First-principles data

We ran LDA on selenium incorporated on the iodine sublattice (SeI) in SbSI [C2/m, no. 12] (1 of 12 replaced) (remark: doubtful: it includes the strain energy of another functional's geometry) and found that its substitution energy is 1.88 eV.

When tantalum incorporated on the bismuth sublattice (TaBi) (site 1 of 3) in nevskite (BiSe) [P-3m1, no. 164] (1 of 18 replaced) is calculated with rev-vdW-DF2 (remark: doubtful: it includes the strain energy of another functional's geometry), the substitution energy is 0.78 eV.

We ran r2SCAN on germanium incorporated on the boron sublattice (GeB) (site 2 of 2) in ZnLiBO3 [P-1, no. 2] (1 of 8 replaced) and found that its substitution energy is 4.34 eV.

When hafnium incorporated on the niobium sublattice (HfNb) in NbScMg2O6 [R3, no. 146] (1 of 4 replaced) is calculated with MACE-MPA-0+D3(BJ) (machine-learned potential), the substitution energy is -1.44 eV.

We ran mBEEF on lithium incorporated on the magnesium sublattice (LiMg) (site 1 of 2) in Au4HfMg3 [P4/mmm, no. 123] (1 of 12 replaced) (remark: doubtful: it includes the strain energy of another functional's geometry) and found that its substitution energy is 0.21 eV.

We ran LDA on gallium incorporated on the aluminum sublattice (GaAl) (next to 3 Ag, 5 Al and 5 Cu) in Al5Cu2Ag [Cm, no. 8] (1 of 15 replaced) (remark: doubtful: it includes the strain energy of another functional's geometry) and found that its substitution energy is 0.29 eV.

When phosphorus incorporated on the selenium sublattice (PSe) (site 1 of 3) in ZnCd7S5Se3 [P3m1, no. 156] (1 of 9 replaced) is calculated with r²SCAN+D4, the substitution energy is 2.17 eV.

We ran r2SCAN on antimony incorporated on the arsenic sublattice (SbAs) in RuAsP [P2/m, no. 10] (1 of 8 replaced) and found that its substitution energy is 0.98 eV.